formula & system & method & remark & result \\
\hline
glassy La$_{2}$Si$_{2}$O$_{7}$ & one Ar atom, energetically preferred site in one glass model, centered 2.22 Å from the nearest atom of the unperturbed network, closest approach Ar–O at 2.84 Å, guest at rest & r²SCAN+rVV10 & a learned potential made the glass; bonds of the glass change & Bader charge of Ar -0.01 e; largest displacement of an atom of the glass 1.33 Å; strain energy of the glass 0.40 eV; strain energy that stays once the gas is removed 0.28 eV \\
aqueous oxidation of the Si-Ge bond of SiH2-Ge on an edge of a ten-atom cage cut from silicon and capped with H, as on a (100) face, with Si elsewhere (a cluster model of SiGe) by peracetic acid & alternative path (not the lowest found) via multi-step oxidation, 3 extra explicit waters, 1 M etchant & ωB97M-V/SMD//B3LYP-D4 & this method missed its lab check; ωB97M-V's barriers for Ge and SiGe are far above those from measured etch rates & Gibbs energy barrier at 25 °C (largest rise from the reactants or any minimum reached first) 117.8 kJ/mol \\